NbW3S7Se (P3m1) / GFN1-xTB (tight binding) / density of states within about 0.4 eV of the Fermi energy: 0.298 states/eV per atom
C6H15Cl3CuN2O (Pna21), at 0.5 GPa / rVV10 (remark: without LO-TO splitting) / ω_max(Γ): 3235 1/cm
SrAuBi (P63/mmc) / WC / theoretical energy band gap: 0.00 eV
Ba3WO6 (Fm-3m), at 5 GPa / DD-r2SCANH / theoretical direct band gap: 4.977 eV
Ti4GaC3 MAX phase, +2% biaxial strain parallel to (0001) / BEEF-vdW / density of states within about 0.4 eV of the Fermi energy: 0.274 states/eV per atom
Y3CoGaS7 (P63), spins ferromagnetic / SOGGA / net spin moment: 0.15 Bohr magnetons per atom
FePtNi2Si5 (Imm2) / GGA-PBEsol / atomic volume: 13.3 Å³/atom
Ti3Cu4 (I4/mmm), uniaxially strained by -1.6% along [001] / r²SCAN / net spin moment: 0.07 Bohr magnetons per atom
Mg2Ta2O7 (C2/m), -0.5% uniaxial strain along [100] / r²SCAN / a-axis lattice constant: 6.520 angstrom / b-axis lattice constant: 8.778 angstrom / lattice constant c: 5.300 angstrom / theoretical density: 5.833 g cm⁻³ / mean nearest-neighbour (NN) spacing: 1.895 angstrom / shortest center-to-vertex distance in the Mg coordination polyhedron: 2.007 angstrom
PbZrO3 (Pbam), +1% biaxial strain parallel to (001) / GGA-PBEsol / E(ε) − E(0): 2.059 meV atom⁻¹ / ⟨σ∥⟩ (tension positive): 2.330 GPa
In2Al4N3P3 (Cm) / MACE-MPA-0 (machine-learned potential) / ΔEf: -0.58 eV per atom
stishovite (SiO2) / non-SCC DFTB (tight binding) / E − E(P3121): 164.2 meV atom⁻¹